At the r2SCAN+rVV10 with HSE06 band edges level, NbBO$_{4}$(110) [I4$_{1}$/amd] covered by ZrO$_{2}$(110) [P2$_{1}$/c] shows a band offset VBM(film) − VBM(substrate) of 1.79 eV and a band offset CBM(film) − CBM(substrate) of 2.69 eV.